compound & system & functional & remark & result \\
\hline
interstitial Ga near the a-Al$_{2}$O$_{3}$/a-InGaZn$_{4}$O$_{7}$ interface & 0.2 Å into the amorphous Al2O3 from interface 1, bonded to 4 O at charge +3, bonded to 3 O + 2 Zn at charge +1, Fermi level at the VBM of amorphous InGaZn4O7, against α-Ga & hybrid DFT (HSE06) & one site in one model; includes a wider rearrangement of the stack; the defect moves or rebonds away from this site; not converged with the cell's size; its depth differs with its charge; a hybrid's energy for a metal is a doubtful reference; not checked against measurements & formation energy of the defect with charge q = +3 -6.55 eV \\
Ti(CH$_{3}$)Cl$_{3}$* dissociation to Ti(CH$_{2}$)Cl$_{3}$* + H* over I-precovered (5.9 nm⁻²), Si-terminated C54-TiSi$_{2}$(111) & in-plane cell area 1.36 nm² & r²SCAN+rVV10//rev-vdW-DF2 & the same calculation in rev-vdW-DF2 missed its lab check on clean surfaces' barriers; the layer has a lower arrangement that the search missed; the surface itself rearranges & transition-state energy referenced to the vapor-phase reactant 1.47 eV \\